First-principles data

At the r²SCAN level, CaRh2GaSi (P4/nmm) shows a Rh–Si nearest-neighbor distance of 2.36 Å, a Rh–Ga nearest-neighbor distance of 2.52 Å and a Ca–Rh nearest-neighbor distance of 3.12 Å.
According to r²SCAN, iron nickel rhodium nitride (FeNi2RhN) (P4/mmm) has a Ni–N nearest-neighbor distance of 1.87 Å, a Fe–N nearest-neighbor distance of 1.93 Å and a Fe–Rh nearest-neighbor distance of 2.65 Å.
At the r²SCAN level, Ca2Te2O7 (Cm) shows a Te–O nearest-neighbor distance of 1.84 Å and a Ca–O nearest-neighbor distance of 2.29 Å.
According to r²SCAN, the Ni-Co-Ga compound Ni2CoGa (I4/mmm) has a Ni–Co nearest-neighbor distance of 2.50 Å and a Ni–Ga nearest-neighbor distance of 2.50 Å.
At the r²SCAN level, La2RhPdAu (P21/m) shows a Rh–Pd nearest-neighbor distance of 2.60 Å, a Pd–Au nearest-neighbor distance of 2.75 Å and a La–Rh nearest-neighbor distance of 2.77 Å.
At the r²SCAN level, cerium iron antimonide (CeFe4Sb12) (Im-3) shows a Fe–Sb nearest-neighbor distance of 2.55 Å and a Ce–Sb nearest-neighbor distance of 3.40 Å.
At the r²SCAN level, the Rb-K-In-Pb compound RbKIn2Pb2 (P4mm) shows an In–Pb nearest-neighbor distance of 3.11 Å, a K–Pb nearest-neighbor distance of 3.65 Å and a Rb–Pb nearest-neighbor distance of 3.70 Å.
At the r²SCAN level, Na4Sc3AsS8 (R-3m) shows an As–S nearest-neighbor distance of 2.59 Å, a Sc–S nearest-neighbor distance of 2.60 Å and a Na–S nearest-neighbor distance of 2.85 Å.
According to r²SCAN, scandium titanium phosphide (Sc5TiP6) (C2/m) has a Ti–P nearest-neighbor distance of 2.56 Å and a Sc–P nearest-neighbor distance of 2.63 Å.
At the r2SCAN+rVV10 level, C26H18Br2Cl2CuN4O6S2 (P-1) shows a C–Cl nearest-neighbor distance of 1.73 Å, a C–Br nearest-neighbor distance of 1.90 Å and a Cu–O nearest-neighbor distance of 1.92 Å.
At the r²SCAN level, manganese carbide (Mn5C2) (C2/c) shows a Mn–C nearest-neighbor distance of 2.04 Å.
At the r²SCAN level, La4Rh7Sb6 (Im-3m) shows a Rh–Sb nearest-neighbor distance of 2.75 Å and a La–Rh nearest-neighbor distance of 3.18 Å.
At the r²SCAN level, yttrium palladium silicide (Y4PdSi3) (Pmm2) shows a shortest Si–Si distance of 2.50 Å, a Pd–Si nearest-neighbor distance of 2.58 Å, an Y–Pd nearest-neighbor distance of 2.95 Å and an Y–Si nearest-neighbor distance of 2.96 Å.
According to r2SCAN+rVV10, Ba6N3I2Cl (P-3m1) has a Ba–N nearest-neighbor distance of 2.80 Å, a Ba–Cl nearest-neighbor distance of 3.31 Å and a Ba–I nearest-neighbor distance of 3.62 Å.
At the r²SCAN level, the Ca-Pt-Ga compound Ca2Pt2Ga (Immm) shows a Pt–Ga nearest-neighbor distance of 2.55 Å and a Ca–Pt nearest-neighbor distance of 3.06 Å.
According to r2SCAN+rVV10, C13H10N2O8 (P-1) has a H–N nearest-neighbor distance of 1.02 Å, a H–O nearest-neighbor distance of 1.02 Å, a C–H nearest-neighbor distance of 1.07 Å, a C–O nearest-neighbor distance of 1.22 Å and a shortest C–C distance of 1.36 Å.